Calculated properties

Na3Tl3CdCl8 (space group R-3m) by r²SCAN+rVV10 -> energy separation between the two highest valence bands 0.27 eV
LaY8 (space group Fmm2) by r²SCAN -> EFG V_zz (La) 2.34 ×10²¹ V/m², asymmetry parameter η of the La EFG tensor 0.43, absolute value of eQV_zz/h at the lanthanum nucleus 11.6 MHz, La NQR frequency ν_NQR (highest line) 2.45 MHz
orthorhombic La4Ir3Ga (space group Pmm2) by r²SCAN -> mean atomic volume 24.9 Å³ per atom
Ca3Si4 (space group Immm) by r²SCAN -> 3d-projected local density of states at the Fermi level per eV per calcium atom 0.52, 3p-projected local density of states at the Fermi level per eV per silicon atom 0.29